First-principles data

When a primary Mo recoil in molybdenum disulphide (MoS₂) (2H polytype, bonded to 6 S, 150-atom cell at 0 K, at r2SCAN+rVV10's lattice, kicked about 3° off the line of one of its bonds, away from that neighbour, 42° from pointing at a bonded neighbour, 47° from the c axis, on a line that passes 1.3 Å from the S atom 3.8 Å ahead) is calculated with r2SCAN molecular dynamics, the highest kinetic energy reached by any atom except the primary knock-on atom after a recoil of 6.91 eV is 1.0 eV, the highest kinetic energy reached by any atom except the primary knock-on atom after a recoil of 11.9 eV is 2.4 eV, the highest kinetic energy reached by any atom except the primary knock-on atom after a recoil of 14.3 eV is 2.6 eV, the highest kinetic energy reached by any atom except the primary knock-on atom after a recoil of 17.2 eV is 3.3 eV, the highest kinetic energy reached by any atom except the primary knock-on atom after a recoil of 20.6 eV is 3.2 eV and the highest kinetic energy reached by any atom except the primary knock-on atom after a recoil of 24.8 eV is 3.9 eV.